DFT results

hexagonal MgCo6Si6 (P6/mmm) was studied in PET-OMat-S (machine-learned potential), where its formation energy equals -0.45 eV per atom.
The (10-10) surface of wurtzite MgS (P63mc) (7.0 Å film) was studied in DFT (r2SCAN), where its ionization potential equals 6.69 eV.
The (001) surface of orthorhombic AuAl (Pnma) (t_film = 6.3 Å) was studied in WC, where its work function equals 4.12 eV.
Within DFT (r2SCAN), the neutral Sc vacancy (V(Sc)) in cubic Sc4Ir7Si6 (Im-3m) (supercell size: 34 atoms) is found to have a mean outward shift of the defect site's first shell of neighbours of -0.051 Å and a largest shift of a host atom of 0.094 Å.
C40 TaSi2 was studied in DFT (PBEsol), where its density of states within about 0.2 eV of the Fermi level equals 0.368 states/eV per atom.
Within DFT (r2SCAN), a slab cut parallel to the (11-20) plane of CsKBr2 (approximately 7 Å thick, with Tl on the outermost Cs sites) is found to have an electron affinity of 2.10 eV.
Within DFT (PBEsol), Si replacing As (Si(As)) in ThCr2Si2-type BaRu2As2 (with 10% silicon) is found to have a density of states within about 0.4 eV of the Fermi level of 0.388 states/eV per atom.
Within DFT (PBEsol), the neutral Cd vacancy (V(Cd)) (site 1 of 4) in trigonal Cd2HgS3 (P3m1) (36-atom supercell, elemental reference states) is found to have a formation energy of 3.74 eV.